DFT results

CoTe (space group P63/mmc) by r²SCAN (remark: doubtful) => near-Fermi-level density of states (DOS, window half-width ≈ 0.2 eV) 0.724 states/eV per atom